Compound, Symmetry, Functional, Remark, Bulk elastic modulus [GPa]
Ba2NiAgN (barium nickel silver nitride), #123, SevenNet-0 (machine-learned potential), -, 44
Cu6In2N (copper indium nitride), #225, PET-OMAD-S (machine-learned potential), -, 122
Ba2Cl2FH, #115, DFT-PBEsol, -, 44
intermetallic CaScCu2Ga2, #164, hybrid DFT (HSE06), -, 66
intermetallic Nb2NiAl8, #123, MACE-MPA-0 (machine-learned potential), -, 129
Zr2MnTi3Nb3Au3, Cmm2, PET-OMat-S (machine-learned potential), -, 120
NaBaAlH6 (sodium barium aluminum hydride), #216, DFT-PBEsol, -, 34
CoGeNiSi3, #160, hybrid DFT (HSE06), -, 172
Cs2NaSe2TaTe2, #5, PET-OMat-S (machine-learned potential), -, 10
In2STe, #31, PET-MAD-S 1.6 (machine-learned potential), doubtful: it relaxed to a cell whose proportions differ from the given one's by over 8%, 25
intermetallic Mo3Pd, #223, PET-OMat-S (machine-learned potential), -, 232
HfWCu4, F-43m, hybrid DFT (HSE06), doubtful, 153
TiFeCoIn, F-43m, vdW-DF2, -, 144
AgO2Sb, #62, DFT-PBEsol, -, 23
intermetallic Fe2Rh6Al3Ga, #107, DFT-PBEsol, -, 216
intermetallic MgTiCu4In2, #123, DFT-PBEsol, -, 112